{"formula": "the gas-phase reaction GaHF2 → GaHF + F", "xc": "PBE0-D3(BJ)", "Ga-F distance to the leaving ligand in the reactant [Å]": 1.732, "total Wiberg-Mayer bond order to the leaving ligand": 0.72, "relaxed force constant of the bond that breaks [N/m]": 433, "Bader charge on the leaving ligand in the reactant [e]": -0.72, "electronic dissociation energy to unrelaxed fragments [kJ/mol]": 531}